Calculated properties

At the transition-state theory on ωB97M-V//r2SCAN+rVV10 level, the reaction Mo(CO)6 → Mo(CO)5* + CO at a full inhibitor layer of butylamine (bound by BuNH2 → C4H11N*; 1.7 per nm²), less one molecule per cell, on a-Si3N4 slab terminated by NH2 (4.3 nm⁻²) and NH (4.3 nm⁻²) (1.16 nm² slab cell, gas phase at 10 Pa) (remark: not checked against measurements; its edge-sharing tetrahedra may be unusually reactive; one patch of a glass that a learned potential made; the slab has a lower form; with estimated vibrations) shows an Arrhenius activation energy E_a with the adsorbed state as initial state, T = 250 °C of 1.16 eV, a decadic logarithm of the rate coefficient in s⁻¹ for reaction out of the adsorbed state at 250 °C of 1.0, a lg(k_rev/s⁻¹), T = 250 °C of 6.5 and a decadic logarithm of the reaction probability per incident molecule at 250 °C of -10.0.
At the r2SCAN+rVV10 level, the reaction phenol → C6H5O* + H* (by C-H scission) on bare (111) face of copper (in-plane cell area 0.88 nm²) shows a C–H separation at the saddle point for the bond that breaks of 1.66 angstrom and a lower bound on the imaginary frequency of the transition state of 966 cm-1.
According to LDA, polar orthorhombic (Pca21) HfO2 with N on 9.38% of the anion sites and compensating vacancies on 4.69% of the O sites (fully relaxed Hf32O55N6 supercell) (remark: not checked against measurements) has a bulk modulus (Voigt–Reuss–Hill average) of 240 GPa and a Hill shear modulus, G_H of 102 GPa.
According to r2SCAN+rVV10//rev-vdW-DF2, the reaction Si(CH3)2(OC(CH3)(CHC(CH3)(O)))* → Si(CH3)(OC(CH3)(CHC(CH3)(O)))* + CH3* on Ni(111) (remark: the same calculation in rev-vdW-DF2 missed its lab check) has an activation energy from the adsorbed reactant of 0.36 eV.
At the PBEsol on HSE06 geometries level, a vacancy–C defect pair (V_O–C_N) in Si2N2O (space group Cmc21) (charge 0, spin 1/2, about C1 symmetry, nucleus: Si with 2 N at 1.76 to 1.77 Å and 1 C at 1.84 Å, 1.84 Å from the atom with the most spin) (remark: the isotropic part lacks core polarization) shows a ²⁹Si isotropic hyperfine coupling constant of 26.0 MHz and an A_dip(²⁹Si) (A∥ = A_iso + 2A_dip) of 0.86 MHz.
At the r2SCAN level, a Mg–B defect pair (Mg_Ga–B_Ga) in GaN (charge -1, C1 symmetry, local vibrational mode: the 5th highest of 8, in a phonon gap) (remark: its lab check passed, but had no case like this) shows a ¹¹B→¹⁰B isotope shift of the harmonic frequency for the defect's B atom of 6.8 cm-1.
According to HSE06-D3(BJ)//r2SCAN+rVV10, the ligand transfer F* + BCl3 → Cl* + BFCl2, which hands Cl to a top Si atom (originally bonded to 3 O and 1 F) on α-cristobalite SiO2(101) slab with a surface concentration of 4.9 F atoms per nm² (1.63 nm² slab cell) (remark: not checked against measurements) has an E_ads before reaction (negative = bound) of -0.36 eV, an energy of reaction between the separated reactants and the separated products of -0.12 eV, an energy of the adsorbed products relative to the separated reactants, before desorption of -0.45 eV and a desorption energy of the gaseous reaction product of 0.32 eV.
According to r2SCAN+rVV10//rev-vdW-DF2, NH3 adsorbed on the (111) facet of NiSi2 with Si as the terminating layer (remark: the same calculation in rev-vdW-DF2 missed its lab check on binding energies) has a Gibbs adsorption energy within the harmonic approximation at 200 °C and 10 Pa of 0.18 eV, a Gibbs adsorption energy within the harmonic approximation at 300 °C and 10 Pa of 0.40 eV and a Gibbs adsorption energy within the harmonic approximation at 400 °C and 10 Pa of 0.61 eV.
According to PBEsol on r2SCAN+rVV10 geometries, (Sc_Al, V_N) defect pair at the 180° domain wall parallel to (10-10) in hexagonal wurtzite AlN (zigzag inversion domain wall IDB*, charge +1, defect on sites (0.333, 0.667, 0) and (0.333, 0.667, 0.5) of the non-polar prototype cell, one defect in every 93 Å² of wall plane, wall held planar throughout its motion) (remark: not checked against measurements) has a domain-wall motion barrier without the defect, for the same wall area of 2.868 eV.
At the ωB97M-V//ωB97X-D3(BJ) level, O⁺ fragment ion production via e⁻ + OsO3F2 → OsO2F2 + O⁺ + 2e⁻ in the gas phase (remark: not checked against measurements; far from the other functionals) shows a thermochemical threshold at 0 K of 16.82 eV.
At the RPBE level, Pd2CaP2 (space group I4/mmm) shows an a of 4.2219 angstrom and a c-axis length of 9.7824 angstrom. Experimentally, it has a = 4.145 Å (ThCr2Si2 type, X-ray powder diffraction).
At the ωB97M-V//PBE0-D3(BJ) level, the gas-phase reaction ZrCp(OiPr)3 → ZrCpH(OiPr)2 + Me2CO (remark: not checked against measurements; the saddle lies below the separated products) shows a one-step enthalpy of the transition state relative to the reactants at 298 K of 186.9 kJ mol⁻¹, a Gibbs activation energy of the one-step reaction at 298 K and 1 bar of 192 kJ mol⁻¹, a Gibbs activation energy of the one-step reaction at 500 K and 1 bar of 194 kJ mol⁻¹ and a Gibbs activation energy of the one-step reaction at 700 K and 1 bar of 197 kJ mol⁻¹.
At the B2GP-PLYP-D3(BJ)//ωB97X-D3(BJ) level, the AlH⁻ + H2O⁺ ion-pair channel of gas-phase AlH(OH2) under electron impact (remark: not checked against measurements; a structure keeps a stray imaginary mode) shows a thermochemical threshold at 0 K of 12.71 eV.
According to RPBE + dilute-defect thermodynamics, a Si-site vacancy (V_Si) in Ta2Si (space group I4/mcm) (remark: the same calculation in r2SCAN missed its lab check on diffusion in compounds) has an effective defect formation energy E_f,eff from the local Arrhenius slope of concentration at 300 °C, stoichiometric compound of 2.42 eV, an effective defect formation energy E_f,eff from the local Arrhenius slope of concentration at 300 °C, off-stoichiometric with 0.2 at.% excess Si of 4.03 eV and an effective defect formation energy E_f,eff from the local Arrhenius slope of concentration at 300 °C, off-stoichiometric with 0.2 at.% excess Ta of 0.19 eV.
According to DD-r2SCAN, a substitutional Ni impurity at the Hf site (Ni_Hf) in monoclinic HfO2 (total magnetization (μB): 2 for q = -2, 1 for q = -3) (remark: one vibration describes it poorly; such values missed their lab check) has a Huang-Rhys parameter for charge state -2, from the relaxed geometry of charge state -3 of 59, an effective phonon frequency ħΩ for charge state -2 in the -2/-3 configuration coordinate diagram of 25 meV and an effective phonon frequency ħΩ for charge state -3 in the -2/-3 configuration coordinate diagram of 18 meV.
At the RPBE level, half-Heusler PtMgSb (space group F-43m) (remark: not checked against measurements) shows a squared Drude plasma energy of 33.6 eV².
According to rev-vdW-DF2, the reaction CH2C(O)O* → CH2CO* + O* on Pt(111) (remark: this method missed its lab check) has an activation energy from the adsorbed reactant of 0.94 eV.
At the PBEsol ΔSCF on r2SCAN+rVV10 geometries level, a C atom (bonded to 2 H and 2 C) of intact adsorbed (2,4-dimethylpentadienyl)(ethylcyclopentadienyl)ruthenium on bare Ru(0001) (coverage 0.99 per nm²) (remark: its lab check passed, but had no case like this; partly dissociated, with a bond stretched by over 18%; the hole is probably overscreened in this small cell; a charge-transfer final state, so the main line may lie higher) shows a C 1s BE (vs. E_F, one-point calibration to experiment) of 285.37 eV.
At the r2SCAN+rVV10//rev-vdW-DF2 level, the reaction Ni(PF3)4* → Ni(PF3)3* + PF3* on Al/Ni-terminated NiAl(110) precovered with 4.9 Al(CH3) per nm² (slab cell with a surface area of 1.64 nm²) (remark: the same calculation in rev-vdW-DF2 missed its lab check on clean surfaces' barriers; only an estimate, as no saddle converged) shows an activation energy from the adsorbed reactant of 0.67 eV and an E_a of the reverse step, with the products adsorbed apart as the reference of 1.95 eV.
According to scalar-relativistic r2SCAN, a neutral Mn atom interacting with a neutral Mo atom in vacuum (lowest-energy electronic solution found) has a highest occupied orbital eigenvalue ε_H at 0.6 Å of -2.75 eV, a highest occupied orbital eigenvalue ε_H at 0.7 Å of -3.05 eV, a highest occupied orbital eigenvalue ε_H at 0.8 Å of -3.03 eV, a highest occupied orbital eigenvalue ε_H at 0.9 Å of -3.18 eV, a highest occupied orbital eigenvalue ε_H at 1 Å of -3.31 eV and a highest occupied orbital eigenvalue ε_H at 1.1 Å of -3.36 eV.
According to optB88-vdW//r2SCAN+rVV10, aniline adsorbed on bare (0001) face of cobalt (in-plane cell area 0.84 nm²) (remark: not checked against measurements) has a molecular adsorption energy, E(surface + molecule) − E(surface) − E(molecule) of -1.62 eV.
According to PBEsol, perovskite SrTiO3 with 3 Ba for Sr in 4 formula units (lowest arrangement found, (111) film at +2% biaxial strain, space group Pm) (remark: not checked against measurements; for one orientation of the dopants) has a strain energy referenced to the fully relaxed, stress-free cell of 43.1 meV per formula unit and a mean of the two in-plane principal stresses (tension taken as positive) of 5.3 GPa.
According to HSE06, an O-site vacancy (V_O) in HfSiO4 (space group I41/amd) (charge -1, spin 1/2, about Cs symmetry, nucleus: O with 1 Si at 1.62 Å and 2 Hf at 2.10 to 2.24 Å, 2.24 Å from the atom with the most spin, mean of 2 alike) (remark: this charge is never the stable one) has an isotropic ¹⁷O hyperfine constant A_iso of -11.7 MHz, a ¹⁷O dipolar hyperfine coupling T (A∥ = a_iso + 2T) of -3.88 MHz, a ¹⁷O C_Q of -3.07 MHz, an asymmetry parameter η of 0.82, a spin density integrated over the atom's Voronoi cell of 0.040 electrons and a site-projected net spin of s character (PAW sphere) of 0.001 electrons.
At the r2SCAN level, hexagonal ZnO (P63mc) in which Al substitutes for 1.39% of the Zn (dopant concentration 5.9×10²⁰ cm⁻³) (without spin-orbit coupling, periodic arrangement of neutral dopant atoms, undoped bulk r2SCAN cell dimensions) (remark: not checked against measurements) shows an E_F − E_C (undoped host with the same number of electrons in jellium) of 0.872 eV.
According to RPBE//rev-vdW-DF2, the reaction SiH2I2* → SiHI2* + H* on Si-terminated Mo3Si(110) (remark: it probably has a faster way to split) has an activation energy from the adsorbed reactant of 0.10 eV and a transition-state energy relative to the gas-phase reactant of -0.81 eV.
According to transition-state theory on r2SCAN+rVV10, the reaction Si-O + H2O → Si-OH + H-O of one molecule with one Si-O bond in non-crystalline SiO2 with 1 mol of OH per 6 mol of Si (simulation cell Si36O75H6) (attack on Si bonded to 4 O, cleaving one typical 1.62 Å bond to O that bridges 2 Si at 131°) (remark: not checked against measurements; the glass is a bond-switching model; may be several orders of magnitude too high; no tunnelling or back reaction) has a log10 of the rate constant in s⁻¹ from the pre-reaction complex at 25 °C of -11.2 and a reaction rate per bond at 25 °C in equilibrium with a gas reservoir at 1 bar (log10 of the value in s⁻¹) of -15.1.
According to optB88-vdW//rev-vdW-DF2, Al(Me-amd)(C2H5) adsorption on the Al/Ir-terminated (110) surface of IrAl (Me-amd: N,N'-dimethylacetamidinate) (remark: the same calculation in rev-vdW-DF2 missed its lab check) has a formation energy taking Al(s), CH4(g), NH3(g) and H2(g) as the reference states of 2.26 eV.
According to r2SCAN, an O atom (bonded to 3 In; 3.83 Å from the defect) at interstitial H (charge -1; as a hydroxyl; nearest metals In at 2.6 Å, Zn at 2.6 Å, In at 2.6 Å, In at 2.6 Å and Zn at 2.7 Å) in amorphous In-Ga-Zn oxide (In:Ga:Zn = 2:1:1) (remark: not checked against measurements; a learned potential made the glass; it may ionize in a larger cell; metals trap two of the electrons, and in HSE06 such forms are almost never as stable as charge +1; without the cell's charged background, about 0.2 eV higher per unit of positive charge; with the core hole its sign may differ) has an initial-state O 1s core-level shift (CLS) from the mean O binding energy in the defect-free film of -0.47 eV and a change in the atom's initial-state O 1s binding energy on introducing the defect of 0.08 eV.
According to r2SCAN, hexagonal ZrP (space group P63/mmc) (r2SCAN structure) has a Sharvin conductance per unit area through the (0001) plane of 0.234 ×10¹⁵ S/m², a Sharvin conductance per unit area through the (10-10) plane of 0.325 ×10¹⁵ S/m², a Sharvin conductance per unit area through the (11-20) plane of 0.333 ×10¹⁵ S/m² and a Sharvin conductance per unit area through the (10-11) plane of 0.321 ×10¹⁵ S/m².
According to r2SCAN ΔSCF, an O atom (neighbours Ga at 1.92 Å (which has 5 O), In at 2.12 Å (5 O), In at 2.22 Å (5 O), In at 2.43 Å (6 O)) in amorphous multicomponent oxide with In, Ga and Zn cations in a mole ratio of 10:1:1 (melt-quench model no. 2, without defects) (remark: not checked against measurements; a learned potential made the glass) has an oxygen 1s core-level binding energy minus its mean value in the film without defects of 0.26 eV.
According to PBEsol, a substitutional Cu impurity at the Al site (Cu_Al) in AlAs (charge state -2) has a copper–arsenic distance for the 4 closest arsenic neighbors of 2.37 angstrom and a longitudinal force constant Φ_L(Cu–As) for the 4 As atoms nearest to Cu of 4.4 eV/Å².
According to r2SCAN ΔSCF, the Zn interstitial (Zn_i) in zinc-blende Si0.5Ge0.5 (space group F-43m) (an ordered alloy, charge 0, atom: Ge with 4 Si at 2.39 to 2.46 Å and 1 Zn at 2.82 Å, 2.8 Å from the defect) (remark: such values missed their lab check; one k-point can split like atoms by about 0.3 eV) has a ΔE_B(Ge 2p) relative to the perfect crystal of 0.06 eV, a Ge 2p BE shift due to initial-state effects, relative to the perfect lattice of 0.13 eV and a final-state contribution to the Ge 2p core-level shift relative to the perfect crystal of -0.07 eV.